junction between Al0.0625Ga0.9375As0.0625Sb0.9375 and InAs, pseudomorphic on AlAs0.3125Sb0.6875(001)
functional: HSE06 + SOC
conduction band offset ΔEc (positive if lower in Al0.0625Ga0.9375As0.0625Sb0.9375): -0.917 eV
valence band offset ΔEv (positive if lower in InAs): 0.565 eV
calculated band gap of Al0.0625Ga0.9375As0.0625Sb0.9375: 0.665 eV
calculated band gap of InAs: 0.312 eV